DFT results

W3MoSe4Te3S in Pm, strained +3.38% in shear between [100] and [010] | LDA (remark: doubtful) | electron band mass 0.44 m0
ordered W0.75Mo0.25Se2 in Imm2, (001) plane strained biaxially by +0.5% | PBE+D3(BJ) (remark: doubtful) | electron band mass 0.49 m0
Mg3PCl3 in Pm-3m | r2SCAN | electron band mass 0.36 m0
Sr2TiSnO6 in Fm-3m, +3% uniaxial strain along [110], other dimensions held | PBEsol (remark: doubtful) | electron band mass 1.85 m0
AlBN2 in P3m1, +2% biaxial strain in the (0001) plane, other dimensions held | GLLB-SC | electron band mass 0.38 m0
ordered In0.25Ga0.75N in Pm, -1% strain applied along the [010] axis | SCAN | electron band mass 0.13 m0
CsAsI4 in Cmmm | PBEsol (remark: doubtful) | electron band mass 0.44 m0
ordered InSe0.75S0.25, two-dimensional crystal, under an in-plane biaxial strain of +1.6% | PBEsol | electron band mass 0.18 m0
BaSrTi2O6 in P4/mmm, +3% (001) biaxial strain, out-of-plane dimension fixed | PBE | electron band mass 0.63 m0
ordered Mg0.75Zn0.25O in Pm-3m, strained +0.75% in shear between [001] and [110] | WC | electron band mass 0.28 m0
CdZn3SSe3 in R3m, +1% strain applied along the [1-100] axis | r2SCAN | electron band mass 0.13 m0
4H-SiC in P63mc, -1% biaxial strain in the (11-20) plane | r2SCAN | electron band mass 0.34 m0 [measured: unstrained SiC (4H, P63mc): electron mass = 0.36 m_e (300 K)]
ordered Mg0.5Zn0.5Te in P-4m2 | LDA | electron band mass 0.11 m0
Pb3ZrTi2O9 in P4mm | PBEsol | electron band mass 0.80 m0
proustite Ag3AsS3, (0001) plane strained biaxially by -1.2% | PBE (remark: doubtful) | electron band mass 0.48 m0
TiSi3O8 in Immm | PBEsol | electron band mass 1.46 m0